Computed values

Within r2SCAN+rVV10, a shorted capacitor of polar (Pca21) Hf0.5Zr0.5O2 (111) between Rh(111) electrodes (6 cation planes thick, ordered alloy, fcc Rh strained to fit the film, abrupt single-domain model, polarization counted from cubic fluorite, polarized from bottom to top, with one O vacancy just under cation plane 2 from the bottom (by its place in the cubic fluorite), on a site that is fourfold in the bulk, one per 45 Å², neutral cell) (remark: not checked against measurements; includes a local reversal of the film's polarization; the defect may be spread over several sites) is found to have a vacancy formation energy (relative to O2 at 0 K, uncorrected) of 4.97 eV. a ferroelectric Pca2_1 HfO$_2$(111) film sandwiched between Ru(0001) electrodes under short-circuit conditions (6 cation planes thick, hcp Ru strained to fit the film, abrupt single-domain model, polarization counted from cubic fluorite, polarized from bottom to top, with one O vacancy just above cation plane 4 from the bottom (by its place in the cubic fluorite), on a site that is fourfold in the bulk, one per 45 Å², neutral cell) was studied in PBEsol on r2SCAN+rVV10 geometries (remark: not checked against measurements), where its vacancy formation energy (relative to O2 at 0 K, uncorrected) equals 6.20 eV.